{"compound": "Cd5S4Se", "space_group": "Cm", "method": "PBEsol", "lattice constant a [angstrom]": 13.81, "lattice parameter b [angstrom]": 4.163, "lattice constant c [angstrom]": 10.20}
{"compound": "ZnSnSi2O7", "space_group": "C2, #5", "method": "PBEsol", "lattice constant a [angstrom]": 6.527, "lattice parameter b [angstrom]": 8.350, "lattice constant c [angstrom]": 4.715}
{"compound": "Ga2AsBi", "space_group": "C222, #21", "system": "(110) biaxial strain ε∥ = -1.5%, ordered-cell indexing", "method": "PBE", "lattice constant a [angstrom]": 5.996, "lattice parameter b [angstrom]": 6.175, "lattice constant c [angstrom]": 6.049}
{"compound": "WNb3", "space_group": "Pmmm, #47", "system": "-0.8% biaxial epitaxial strain on (100), i.e. {110} referred to the cubic parent cell", "method": "PBEsol", "lattice constant a [angstrom]": 3.211, "lattice parameter b [angstrom]": 4.538, "lattice constant c [angstrom]": 4.626}
{"compound": "MgZnO2", "space_group": "Pm, #6", "system": "Li on the Zn site (site 1 of 3), 1-in-6 replacement", "method": "PBE", "lattice constant a [angstrom]": 5.237, "lattice parameter b [angstrom]": 3.021, "lattice constant c [angstrom]": 7.396, "average distance from the dopant site to its 6 nearest neighbors [angstrom]": 2.174, "change in cell volume per atom [%]": -1.401}
{"compound": "Ga4As3P", "space_group": "Cm", "method": "PBEsol", "lattice constant a [angstrom]": 14.71, "lattice parameter b [angstrom]": 3.954, "lattice constant c [angstrom]": 6.838}
{"compound": "ZrPtSi2", "space_group": "Pmn2_1, #31", "method": "PBEsol", "lattice constant a [angstrom]": 4.064, "lattice parameter b [angstrom]": 5.751, "lattice constant c [angstrom]": 5.295, "volumetric mass density [g/cm3]": 9.190, "mean NN distance [angstrom]": 2.572, "separation of the closest pair of atoms [angstrom]": 2.505}
{"compound": "IrCuAl2", "space_group": "P6_3mc, #186", "system": "Co on the Ir site, 1-in-8 replacement", "method": "PBEsol", "lattice constant a [angstrom]": 4.137, "lattice constant c [angstrom]": 7.698, "average distance from the dopant site to its 11 nearest neighbors [angstrom]": 2.552, "change in cell volume per atom [%]": -1.236}
{"compound": "Cd2SeTe", "space_group": "P-4m2, #115", "system": "P on the Se site, 1-in-8 replacement", "method": "PBE", "lattice constant a [angstrom]": 4.511, "lattice constant c [angstrom]": 6.407, "average distance from the dopant site to its 4 nearest neighbors [angstrom]": 2.533, "change in cell volume per atom [%]": -1.009}
{"compound": "NiAs-type NiBi", "space_group": "P63/mmc", "experiment": "a = 4.07, c = 5.34 Å (NiAs type, 55 at% Ni)", "method": "PBE", "lattice constant a [angstrom]": 4.183, "lattice constant c [angstrom]": 5.244, "volumetric mass density [g/cm3]": 11.19, "mean NN distance [angstrom]": 2.685, "separation of the closest pair of atoms [angstrom]": 2.622}
{"compound": "CdHfO3", "space_group": "C2/m, #12", "method": "PBE", "lattice constant a [angstrom]": 12.21, "lattice parameter b [angstrom]": 3.282, "lattice constant c [angstrom]": 7.382, "volumetric mass density [g/cm3]": 7.957, "mean NN distance [angstrom]": 2.078, "cell angle beta (conventional cell) [degrees]": 107.1}
{"compound": "RbCdScN2", "space_group": "Pmm2", "system": "Cs substituting for Rb, 1 in 6", "method": "r2SCAN", "lattice constant a [angstrom]": 4.016, "lattice parameter b [angstrom]": 4.016, "lattice constant c [angstrom]": 6.698, "average distance from the dopant site to its 6 nearest neighbors [angstrom]": 3.230, "change in cell volume per atom [%]": 1.016}